First-principles data

| formula | space group | system | functional | result |
|---|---|---|---|---|
| trigonal Co2P2Zr | P-3m1 | pressure: 4.5 GPa | DFT (LDA) | electronic DOS in a window of about ±0.2 eV centered on the Fermi energy 0.794 states/eV per atom |
| orthorhombic Ce2Co3FeP4 | C222 | - | DFT-PBEsol | K0 131 GPa |
| SrS3 | Aea2 | on the lattice of BaS3 | DD-RSH-CAM | theoretical bandgap energy 2.96 eV |
| monoclinic NbO6ScSr2 | C2/m | under +3.6% shear between [001] and [010] | DFT-HSE06 | theoretical minimum vertical band gap 4.599 eV |